Computed values

According to HSE06, TaC [P-62m] (in the unit cell of TaN) has a lowest optical phonon at the zone centre (negative if imaginary) of 109.8 cm⁻¹.

At the LDA level, GaInLi2S4 [I-4] (remark: doubtful: it includes the strain energy of another functional's geometry) shows a formation energy of -1.07 eV per atom.

According to SevenNet-0 (machine-learned potential), AgPtCaGe2 [F222] (in the unit cell of SrPtAgGe2) has a lowest optical phonon at the zone centre (negative if imaginary) of -44.62 cm⁻¹.

At the PBEsol level, Al6In2AgZn [Amm2] shows a volume of 19.2 Å³ per atom.

According to LDA, ScAgNa2Cl6 [R-3] has a volume of 22.7 Å³ per atom.

According to PBEsol, Nb8Ga [Fmmm] has a density of states within about 0.2 eV of the Fermi level of 0.924 states/eV per atom, a shear modulus (Hill average) of 52.41 GPa, a Young's modulus (Hill average) of 143.3 GPa, a Poisson's ratio (Hill average) of 0.367, a longitudinal speed of sound in a polycrystal of 5.355 km/s and a transverse speed of sound in a polycrystal of 2.456 km/s.

According to HSE12s+SOC, Al2Cs2P2S [C2/m] has a transverse speed of sound in a polycrystal of 2.399 km/s and an elastic Debye temperature of 260.6 K.

According to r2SCAN, TiNbGeSi3 [C2] (in the unit cell of HfTiGeSi3) has a mean distance to the nearest neighbour of 2.596 Å and a mean distance from the Nb site to its 10 nearest neighbours of 2.774 Å.

At the PBE0 level, Ga2AgLiSe3Te [P1] (in the unit cell of LiAgAl2Se3Te) shows a calculated smallest direct gap of 2.817 eV.

At the r2SCAN level, HfNa2Cs2Te4 [C222] shows a hole mass (harmonic mean over directions) of 0.989 m_e.

According to HSE06, MnCaF6 [R-3] (-4.5% axial strain in the [0001] direction) has a largest spin moment on one atom of 2.643 μB, an energy relative to the unstrained cell of 2.892 meV/atom and a uniaxial stress, positive in tension of -1.241 GPa.

According to r2SCAN+SOC, ZnPt2ScCa [I-4m2] has a formation energy of -0.96 eV per atom.